DFT results

compound, space group, method, remark, result
triclinic Hg8Cd3WTe12(101) slab, P1, r²SCAN+rVV10, perhaps lowered by a distortion, γ_surf 0.29 J m-2
cubic Tl2Pt2O7, Fd-3m, DFT (r2SCAN), -, density 11.44 g/cm³; E_compound − E_competing phases -155 meV/atom; cohesive energy 4.07 eV/atom